Simulation summary

tetragonal MgInAl (space group I4mm), neutral In on the Mg site, 27-atom cell by DFT-PBEsol => D(E) averaged from about 0.4 eV below to about 0.4 eV above E$_F$ 0.445 states/eV per atom
rhombohedral GeSi$_7$ (space group R$\bar{3}$m), under +0.8% of biaxial strain in the (0001) plane ({111} on the underlying cubic axes) by DFT-PBEsol => D(E) averaged from about 0.4 eV below to about 0.4 eV above E$_F$ 0.462 states/eV per atom
tetragonal Ta$_2$Pd$_9$Au (space group P4/mmm), neutral vacancy on the Pd sublattice (site 4 of 4), 24-atom cell by vdW-DF-C09 => D(E) averaged from about 0.4 eV below to about 0.4 eV above E$_F$ 0.379 states/eV per atom
A15 V$_3$Au, vanadium-site Hf, 1 in 24 by DFT-r2SCAN (remark: doubtful) => D(E) averaged from about 0.4 eV below to about 0.4 eV above E$_F$ 1.061 states/eV per atom, DOS spin polarization near E$_F$ 9.53 %, total spin moment m$_s$ of the cell 5.84 Bohr magnetons, largest single-site spin moment (m$_{max}$) 1.455 Bohr magnetons
Hf4TaSe5Te5 (space group P3m1) by mTASK => D(E) averaged from about 0.4 eV below to about 0.4 eV above E$_F$ 0.189 states/eV per atom
cubic AuCu$_4$In (space group F$\bar{4}$3m), In-site Mg, 1 in 4 by mTASK => D(E) averaged from about 0.4 eV below to about 0.4 eV above E$_F$ 0.300 states/eV per atom
rhombohedral SrMg$_4$AgZn$_2$ (space group R$\bar{3}$m), Ag-site Cd, 14.3% Cd by rVV10 => D(E) averaged from about 0.4 eV below to about 0.4 eV above E$_F$ 0.449 states/eV per atom
trigonal Sc$_3$PdGa$_5$ (space group P31m) by DFT-r2SCAN => D(E) averaged from about 0.4 eV below to about 0.4 eV above E$_F$ 0.264 states/eV per atom
TiCu2Al3 (space group Pm) by MS-B86bl => D(E) averaged from about 0.4 eV below to about 0.4 eV above E$_F$ 0.395 states/eV per atom
NiSeS, N substituting for S in a sheet, 12.5% N by OFR2 => D(E) averaged from about 0.4 eV below to about 0.4 eV above E$_F$ 0.497 states/eV per atom
Ni3Si (space group Pm-3m), Re substituting for Si, 25% Re by HSE03 => D(E) averaged from about 0.4 eV below to about 0.4 eV above E$_F$ 0.525 states/eV per atom
rhombohedral Pd$_2$Ni$_5$ (space group R$\bar{3}$m) by DFT-PBEsol => D(E) averaged from about 0.4 eV below to about 0.4 eV above E$_F$ 1.490 states/eV per atom, DOS spin polarization near E$_F$ -62.87 %, largest single-site spin moment (m$_{max}$) 0.750 Bohr magnetons
orthorhombic Pd$_3$Au$_{13}$ (space group Amm2) by r2SCAN+D3(BJ)-ATM => D(E) averaged from about 0.4 eV below to about 0.4 eV above E$_F$ 0.280 states/eV per atom
Fe4CoGe2 (space group R-3m), Au substituting for Fe (next to 3 Co, 7 Fe and 4 Ge), 1 in 16 by DFT-r2SCAN => D(E) averaged from about 0.4 eV below to about 0.4 eV above E$_F$ 0.548 states/eV per atom, DOS spin polarization near E$_F$ -34.58 %, total spin moment m$_s$ of the cell 42.11 Bohr magnetons, largest single-site spin moment (m$_{max}$) 2.837 Bohr magnetons
tetragonal MnNi$_5$Sb (space group P4/mmm), Mn-site Re, 1 in 4 by DFT-r2SCAN => D(E) averaged from about 0.4 eV below to about 0.4 eV above E$_F$ 0.661 states/eV per atom, DOS spin polarization near E$_F$ -1.83 %, total spin moment m$_s$ of the cell 16.89 Bohr magnetons, largest single-site spin moment (m$_{max}$) 3.796 Bohr magnetons
cubic Laves phase ZrCo$_2$ by DFT-r2SCAN => D(E) averaged from about 0.4 eV below to about 0.4 eV above E$_F$ 1.201 states/eV per atom